Simulation summary

We ran scalar-relativistic LDA on an isolated system of one neutral nitrogen atom and one neutral magnesium atom (lowest-energy state found, with respect to the isolated atoms) (remark: not checked against measurements) and found that its interaction energy ΔE_int at 1.3 Å is 5.574 eV, its interaction energy ΔE_int at 1.4 Å is 2.897 eV, its interaction energy ΔE_int at 1.5 Å is 0.968 eV, its interaction energy ΔE_int at 1.6 Å is -0.171 eV, its interaction energy ΔE_int at 1.8 Å is -1.044 eV and its interaction energy ΔE_int at 2 Å is -1.248 eV.
When the reaction N-Hf(NEtMe)3* + N2H4 → N-Hf(NEtMe)2(NHNH2)* + HNEtMe (co-reactant's ligand exchange; following N-H* + Hf(NEtMe)4 → N-Hf(NEtMe)3* + HNEtMe; the grafted Hf is bonded to one NH and one NH2 of the surface) on β-Si₃N₄(0001), surface coverage 6.0 NH₂ nm⁻² and 6.0 NH nm⁻² (A = 1.50 nm² per surface cell) is calculated with rev-vdW-DF2//r²SCAN+rVV10 (remark: r2SCAN+rVV10 missed its lab check on barriers; a higher saddle may lie on the way), the barrier height referenced to the adsorbed state is 1.04 eV, the apparent barrier referenced to separated reactants is 0.29 eV and the reverse barrier from the adsorbed products is 0.54 eV.
When the reaction SiMe3Cl → SiMe3* + Cl* (SiMe3Cl = chlorotrimethylsilane) on a-HfO₂ (6.7 OH/nm²) (1.19 nm² periodic slab, gas held at 10 Pa) is calculated with transition-state theory on r²SCAN+rVV10 (remark: this method missed its lab check on sticking probabilities; a lower path may exist; one patch of a glass that a learned potential made; the product can fall back, so it assumes a further step that takes 1 s; with estimated vibrations), the log10 of the net turnover frequency in s⁻¹ at 150 °C, neglecting competing reactions is -2.9, the log10 of the net turnover frequency in s⁻¹ at 250 °C, neglecting competing reactions is -2.5, the log10 of the net turnover frequency in s⁻¹ at 350 °C, neglecting competing reactions is -2.3 and the log10 of the net turnover frequency in s⁻¹ at 450 °C, neglecting competing reactions is -3.0.
When the C(Al)-Hᵢ associate in alpha-Al₂O₃ (charge +1, spin 1/2, about C1 symmetry, nucleus: Al with 6 O at 1.76 to 2.17 Å, 3.14 Å from the atom with the most spin) is calculated with DD-PBE0 on HSE06 geometries (remark: this charge is never the stable one), the quadrupole coupling constant C_Q(²⁷Al) is 8.08 MHz and the Voronoi atomic spin population ρ is 0.007 electrons.